At the DD-RSH-CAM level, P at an interstitial site in cubic Al₄Sb₃As [P4̄3m, #215] (an ordered alloy) (remark: the guest may have taken a host atom's site) shows a nearest-neighbour P–Al distance, charge state +3 of 2.44 Å.